Simulation summary

crystal  symmetry  case  functional  remark  result
MgHgS2  Cm  (010) surface, 3.8 Å film  HSE06  -  computed band gap 3.09 eV
Sb6S4Te5  C2/m  sheet, 1 layer  rev-vdW-DF2  -  valence band maximum below the vacuum level 5.52 eV
CuC4N2H4Cl2  -  Hg substituting for Cu in a sheet, 1 in 4  LDA  doubtful  computed largest eigenvalue gap in the neighborhood of the Fermi level 0.601 eV
Ga7P3As2Sb2  P1  neutral Sb vacancy (site 2 of 2), 28-atom cell, from the pure elements  MS-PBEl  doubtful: it includes the strain energy of another functional's geometry  formation energy 2.40 eV
LaPdGa2Al4  P4/mmm  neutral Ga(Al) center, 32-atom cell  TASK  -  electronic density of states near the Fermi level (within about 0.4 eV) 0.196 states/eV per atom
ScCuIn(11-20) surface  P6_3/mmc  6.7 Å film  HSE06  doubtful: it includes the strain energy of another functional's geometry  γ_surf 1.42 J/m^2
TiV3(110) surface  Cmcm  9.9 Å film  LDA  -  workfunction 3.61 eV
Mn2Fe5Ni7  P4/mmm  Co(Ni) center (site 1 of 4), 7.14% Co  PBEsol  -  electronic density of states near the Fermi level (within about 0.4 eV) 1.040 states/eV per atom; spin polarisation near the Fermi level 3.60 %; total magnetic moment per cell 36.22 μB; highest spin moment of any atom 2.539 μB
Pd4Te  P-42_1c  -  SevenNet-l3i5 (machine-learned potential)  -  bulk modulus B 118 GPa
NiCuAl3  R3m  -  r²SCAN  -  electronic density of states near the Fermi level (within about 0.4 eV) 0.351 states/eV per atom
Ta2WMo6  C2/m  (110) surface, 8.4 Å film  r2SCAN+SOC  -  workfunction 3.98 eV
Sr2Au3Ag(010) surface  Cm  7.1 Å film  r2SCAN+SOC  doubtful: it includes the strain energy of another functional's geometry  γ_surf 0.85 J/m^2